Computed values

Crystal  Space group  Case  Method  Remark  Result
AlMo₄GeC₂  #187  -2.4% biaxial strain parallel to (101̄0)  GGA-PBEsol  -  volume 12.7 Å³/atom
Al₅Cu₄Ru  #12  -  MACE-MPA-0 (machine-learned potential)  -  bulk modulus 122 GPa
MgCa  #221  -  rSCAN  -  volume 31.5 Å³/atom
Ag₂BeSiTe₃S  #1  -  GGA-PBEsol  -  bulk modulus 58 GPa
AlGaZn₆  #65  chemically ordered, Cmmm  GGA-PBEsol  -  density of states within about 0.4 eV of the Fermi level 0.287 states/eV per atom; energy relative to the P4/mmm order -1.621 meV/atom
ZnHgSSe  #160  -  LDA  -  volume 23.1 Å³/atom
Al₃PAs₂  #119  -  LDA  -  elastic constant C13 58.53 GPa; elastic constant C33 119.0 GPa; elastic constant C44 57.92 GPa; Poisson's ratio (Hill average) 0.261; Vickers hardness (empirical estimate) 6.787 GPa; longitudinal speed of sound in a polycrystal 6.424 km/s
Hg₄CdSeTe₄  #44  ε_biax = -3% in the (001) plane, all other strains zero  GGA-PBEsol  -  calculated band gap 0.00 eV
Zr4TiC4  I4/m  -  OFR2  -  density of states within about 0.2 eV of the Fermi level 0.299 states/eV per atom
GaVSe4  Pnc2  -  PET-OMat-S (machine-learned potential)  -  volume 21.4 Å³/atom
HfV2WO10  P4  at 2.5 GPa  HSE06  -  calculated band gap 2.45 eV
Zn₂CuPdSr₄  #187  -  HSE06+D3(BJ)  -  calculated band gap 0.00 eV
MnBGe  #11  same cell size and shape as MnBSi  HSE06  -  density of states within about 0.2 eV of the Fermi level 0.036 states/eV per atom
Sc2Co3Si  P63/mmc  -  GGA-PBEsol  doubtful: two programs disagree under PBEsol  density of states within about 0.4 eV of the Fermi level 0.979 states/eV per atom
Mn2FePdNi2  P3m1  -  PBEsol+DMFT  -  calculated band gap 0.00 eV
VTi₂ScO₆  #146  -  MS0  doubtful  net magnetic moment 0.20 μB/atom